First-principles data

[r2SCAN] Ir2ZnAl2 (space group P-3m1): volume = 15.5 Å³/atom
[r2SCAN] KSr5Mn6O18 (space group Cmcm, No. 63): volume = 11.6 Å³/atom
[r²SCAN+rVV10] HfW3Cl10 (space group Pnnm, No. 58): volume = 33.8 Å³/atom
[r2SCAN] Co3IrPd4 (space group R-3m, No. 166): volume = 13.5 Å³/atom
[r²SCAN+U+rVV10] LiCuO2 (space group P21/m): volume = 9.7 Å³/atom
[r2SCAN] CaThN2 (space group I41/amd, No. 141): volume = 16.7 Å³/atom
[r2SCAN] Nb3V5O20 (space group P4): volume = 12.9 Å³/atom
[r²SCAN+rVV10] RbY2AsTe2 (space group P63/mmc, No. 194): volume = 32.0 Å³/atom
[r2SCAN] Nb3V9Au6C8 (space group P3, No. 143): volume = 12.5 Å³/atom
[r2SCAN] Mg15Te4Se11 (space group P-3m1, No. 164): volume = 22.0 Å³/atom
[r²SCAN+rVV10] Y2Cu2O2(OH)SeS (space group R-3m): volume = 14.7 Å³/atom
[r²SCAN+rVV10] CaMg3In2 (space group C2/m): volume = 24.9 Å³/atom